Formula, System, Method, Remark, Passivation reaction energy (negative if exothermic) exchanging atoms with F2 molecules and O2 molecules (Fermi level at mid-gap of monolayer WS2) [eV]
O dangling bond (backed by one Hf) with F in place of the O near the interface of amorphous HfO2 on monolayer WS2, 2.0 Å into the a-HfO2 from interface 1, HISS, one site in one model; not checked against measurements, -3.39